## reaction Rh(EtCp)(cod)* → Rh(cyclo[C(CHCH3)CHCHCHCH])(cod)* + H* on Rh(211) precovered with 7.9 O per nm², 1.78 nm² cell, cod: 1,5-cyclooctadiene
RPBE//rev-vdW-DF2 results
remark: the barrier may be too high, as the path starts above the reactants' lowest state; the surface itself rearranges; the layer rearranges into a higher form than its reference, and a lower one may exist; any barrier to entering the layer is left out
saddle-point energy with respect to the gaseous reactant: 1.82 eV

## surface reaction Mo(C6H6)(CO)3(ads) → Mo(C6H6)(CO)2(ads) + CO(ads) on Mo(110) at an initial CO coverage of 9.1 nm⁻², cell cross-section 1.75 nm^2
r2SCAN+rVV10//rev-vdW-DF2 results
remark: the same calculation in rev-vdW-DF2 missed its lab check on clean surfaces' barriers; the barrier may be too high, as the path starts above the reactants' lowest state; any barrier to entering the layer is left out
saddle-point energy with respect to the gaseous reactant: -3.50 eV

## reaction Ir(CH2CHCHCH2)(Cp)* → Ir(cyclo[CCHCHCHCH])(CH2CHCHCH2)* + H* on Ir(111) precovered with 1.9 (Cp) per nm², cell cross-section 1.61 nm^2
RPBE//rev-vdW-DF2 results
remark: the layer has a lower arrangement that the search missed; any barrier to entering the layer is left out
saddle-point energy with respect to the gaseous reactant: 1.24 eV

## the reaction Ru(CH2CHCHCH2)(CO)3* → Ru(CO)3* + CH2CHCHCH2* on Ru(0001) precovered with 1.9 CH2CHCHCH2 per nm², 1.59 nm² cell
r2SCAN+rVV10//rev-vdW-DF2 results
remark: the same calculation in rev-vdW-DF2 missed its lab check on clean surfaces' barriers
saddle-point energy with respect to the gaseous reactant: -3.56 eV
transition-state destabilisation relative to the clean surface, both energies referenced to the gas (positive = less stable): 0.94 eV